Simulation summary

Within r2SCAN+rVV10, the added Ni atom (originally bonded to 4 Cl) carrying 2 NMe2 (the surface has 2 Cl fewer) on NiCl2(10-14) with one added NiCl2 unit (in-plane supercell area: 1.44 nm2) is found to have a net Bader charge on the Ni atom of 1.06 e, a total net charge on the ligands (Bader) of -0.84 e, an outward displacement of the Ni atom of 0.34 angstrom, a length of the shortest bond between Ni and a surface atom of 2.35 angstrom and a Nb(Ni–surface), remaining of 2.